r2SCAN+rVV10 predicts that InTiY₂N in P4/mmm (on the lattice of Y2HfInN) has an average DOS within approximately ±0.2 eV of the Fermi level of 0.412 states/eV per atom, a spin polarization P close to the Fermi level of 27.38 % and a max. atomic spin moment ms of 1.044 μB. HSE06 hybrid DFT predicts that GeIrF₆ in R3̄ (remark: doubtful: it relaxed to a cell whose proportions differ from the given one's by over 8%) has an average DOS within approximately ±0.2 eV of the Fermi level of 0.190 states/eV per atom. DFT (PBEsol) predicts that AuLa₂CaSr in P4/mmm has an average DOS within approximately ±0.2 eV of the Fermi level of 1.568 states/eV per atom, a Hill shear modulus of 12.42 GPa, an aggregate Young's modulus Y (VRH) of 33.17 GPa, an elastic modulus C11 of 60.94 GPa, an elastic modulus C12 of 32.24 GPa and an elastic modulus C13 of 15.99 GPa. HSE06 hybrid DFT gives GaTa₃ in Pm3̄n an average DOS within approximately ±0.2 eV of the Fermi level of 1.082 states/eV per atom. r2SCAN+rVV10 gives FeCr2S4 in C2/m (at 3 GPa) an average DOS within approximately ±0.2 eV of the Fermi level of 0.547 states/eV per atom. LDA (VWN) predicts that CuTaN2 in P4/mmm has an average DOS within approximately ±0.2 eV of the Fermi level of 0.403 states/eV per atom and an avg. Fermi velocity vF of 5.748 10⁵ m/s. LDA (VWN) predicts that 1T-TaSe2 in P-3m1 (-1.6% uniaxial strain along [11-20]) has an average DOS within approximately ±0.2 eV of the Fermi level of 0.518 states/eV per atom and an avg. Fermi velocity vF of 5.312 10⁵ m/s. DFT (PBEsol) gives HfPtGe2 in P4/nmm an average DOS within approximately ±0.2 eV of the Fermi level of 0.494 states/eV per atom, a Hill shear modulus of 68.87 GPa, an aggregate Young's modulus Y (VRH) of 178.7 GPa, an elastic modulus C11 of 208.9 GPa, an elastic modulus C12 of 130.4 GPa and an elastic modulus C13 of 106.5 GPa. HSE06 hybrid DFT predicts that Sc3Ni2Hg in P4/mmm (on the lattice of Sc3Ni2Zn) has an average DOS within approximately ±0.2 eV of the Fermi level of 0.493 states/eV per atom. HSE06 hybrid DFT gives AuPt₂Hf₃ in P4/mmm an average DOS within approximately ±0.2 eV of the Fermi level of 0.625 states/eV per atom. HSE06 hybrid DFT gives Ir₃Ru₃W₂ in P6̄m2 an average DOS within approximately ±0.2 eV of the Fermi level of 0.291 states/eV per atom. OFR2 predicts that WLaF₆ in Fm3̄m has an average DOS within approximately ±0.2 eV of the Fermi level of 1.739 states/eV per atom.